First-principles data

With LAK on r2SCAN geometries, we obtain for an O atom (bonded to 1 In, 1 Ga and 1 Zn at 1.87 to 2.05 Å) in low-density a-InGaZnO₄ (ρ = 5.53 g/cm³) (defect-free, quenched sample 1) (remark: such values missed their lab check; a learned potential made the glass) a quadrupole coupling C_Q of ¹⁷O of -2.05 MHz.